{"formula": "Fe₂Al₃Ga", "sg": "Fd3̄m, No. 227", "xc": "SevenNet-l3i5 (machine-learned potential)", "K0 [GPa]": 120}
{"formula": "PtIn₂GeO₆", "sg": "R3, No. 146", "case": "+1.2% [0001] uniaxial strain", "xc": "vdW-DF2", "calculated energy band gap [eV]": 0.72}
{"formula": "scrutinyite (lead(IV) oxide)", "case": "+1.6% [001] uniaxial strain", "xc": "PBEsol", "calculated energy band gap [eV]": 0.00, "experimental value": "unstrained PbO2 (β, P42/mnm): optical gap 1.7 eV"}
{"formula": "Hf₃Al", "sg": "Pm3̄n, No. 223", "xc": "AM05", "lowest optical-branch frequency at the BZ center (negative for an imaginary mode) [1/cm]": 84.27}
{"formula": "Ta₂Ag₉Ni", "sg": "I4/mmm, No. 139", "case": "ordered, space group I4/mmm, 67% unlike pairs", "xc": "HSE06", "calculated energy band gap [eV]": 0.00}
{"formula": "Y2Co2CIn2", "sg": "C2/m", "case": "at 10 GPa", "xc": "r2SCAN", "longest Co–X distance (X = first-shell neighbor) [Å]": 1.751, "(V − V0)/V0 [%]": -8.636}
{"formula": "Hf₃CuCo₂", "sg": "P3̄m1, No. 164", "xc": "r2SCAN", "remark": "doubtful: it includes the strain energy of another functional's geometry", "formation enthalpy [eV per atom]": -0.31}
{"formula": "InGaB₄As₆", "sg": "Cm, No. 8", "case": "-3% [001] uniaxial strain", "xc": "HSE06", "calculated minimum direct band gap [eV]": 0.952, "strain energy Es [meV atom⁻¹]": 10.69, "stress along the uniaxial loading direction (positive for tension) [GPa]": -6.642}